First-principles data

Ag6Ti2HfMg3 in Cmmm, +1% uniaxial strain parallel to [100] | DFT-PBEsol | DOS within ~0.4 eV of E_F 0.712 states/eV per atom | degree of spin polarisation around E_F 5.69 % | maximum spin magnetic moment on a single atom 0.797 μ_B | strain-induced change in total energy 0.262 meV per atom | uniaxial stress σ (positive in tension) 0.717 GPa